First-principles data

Crystal  Symmetry  Case  Theory  Remark  Result
SnGeO4  Cmmm, no. 65  (010) surface, 9.8 Å film  LAK  -  calculated Eg^dir 1.591 eV
CdHg2S3  P3m1, no. 156  (11-20) surface, 4.2 Å film  GGA-PBEsol  -  surface energy 0.24 J/m^2
Sr3Ca2O5  C2/m, no. 12  -  GGA-PBE  doubtful: it includes the strain energy of another functional's geometry  ΔHf -2.93 eV per atom
AlIn2Ga5As8  I-4m2, no. 119  -  GGA-PBEsol  -  ΔHf -0.28 eV per atom